Calculated properties

## Ru(10$\bar{1}$0) slab with a single Nb-for-Ru substitution at 4.6 Å depth
rev-vdW-DF2 results
height h of Nb above the top atoms of the bare surface: -4.57 Å
Δr(Nb) relative to the lattice site: 0.02 Å
shortest d(Nb–Ru): 2.68 Å
net Bader charge of Nb: 1.19 e
Δr$_{max}$ (host atoms): 0.05 Å

## Nb in place of one Rh atom 2.2 Å below the Rh(111) surface
rev-vdW-DF2 results
height h of Nb above the top atoms of the bare surface: -2.07 Å
Δr(Nb) relative to the lattice site: 0.09 Å
shortest d(Nb–Rh): 2.63 Å
net Bader charge of Nb: 1.44 e
Δr$_{max}$ (host atoms): 0.05 Å

## Nb substituting for one Ni atom at a depth of 1.4 Å in Al-terminated NiAl(100)
rev-vdW-DF2 results
remark: metastable, as a structure with a displaced host atom lies lower
height h of Nb above the top atoms of the bare surface: -1.01 Å
Δr(Nb) relative to the lattice site: 0.35 Å
shortest d(Nb–Al): 2.58 Å
shortest d(Nb–Ni): 2.94 Å
net Bader charge of Nb: -0.79 e
Δr$_{max}$ (host atoms): 0.31 Å

## Pt(111) slab with a single Nb-for-Pt substitution at 2.3 Å depth
rev-vdW-DF2 results
height h of Nb above the top atoms of the bare surface: -2.19 Å
Δr(Nb) relative to the lattice site: 0.12 Å
shortest d(Nb–Pt): 2.72 Å
net Bader charge of Nb: 1.67 e
Δr$_{max}$ (host atoms): 0.06 Å